DFT (r2SCAN) predicts that Si₅Ge in P2₁, no. 4 has an average distance from Ge to its 4 nearest neighbors of 2.415 angstrom and an average distance from Si to its 4 nearest neighbors of 2.390 angstrom.
SCAN0 predicts that InGaPSb in Pmm2 (+3% uniaxial strain along [100]) has a computed minimum direct band gap of 1.442 eV.
vdW-DF-cx gives As4Se3 in R-3m a second-order elastic constant C44 of 41.69 GPa and a Poisson's ratio (Hill) of 0.255.
DFT (LDA) gives NaTaN₂ in I-42d, no. 122 (remark: doubtful: it includes the strain energy of another functional's geometry) a formation energy per atom of -1.10 eV/atom.
r2SCAN+rVV10 gives Al₈AsN₇ in F-43m, no. 216 a computed energy band gap of 0.39 eV.
vdW-DF-cx gives Ga2Al3P3Sb2 in R3m (remark: doubtful: it includes the strain energy of another functional's geometry) a formation energy per atom of -0.29 eV/atom.
CHGNet 0.3.0 (machine-learned potential) gives hexagonal cadmium(II) telluride (+1% uniaxial strain along [0001], other dimensions held) an E_strain of 0.444 meV per atom and a tension-positive uniaxial stress of 0.401 GPa.
PET-OMat-S (machine-learned potential) predicts that Nb₆NiGa in Pm-3, no. 200 has a formation energy per atom of -0.13 eV/atom.